Simulation summary

## B1 sodium bromide, on the r2SCAN+rVV10 structure
G0W0 from r2SCAN, plus r2SCAN's shift by spin-orbit coupling results
calculated E$_{g}$^dir: 7.14 eV
lab value: band gap 7.4 eV